Simulation summary

PbMg₂S₂Se (Cmc2₁) by DFT-HSE06 => formation energy per atom -1.16 eV/atom
Sr₃SSe₂ (P3̄m1), under 1 GPa by DFT-r2SCAN (remark: without LO-TO splitting) => ω_max(Γ) 241 1/cm
ordered Sn₀.₅Si₀.₅O₂ (P4̄2₁m) by GW (G0W0 from HSE06) => calculated energy gap 4.99 eV
Ga₂GeS (R3̄m) by DFT-PBEsol => formation energy per atom -0.15 eV/atom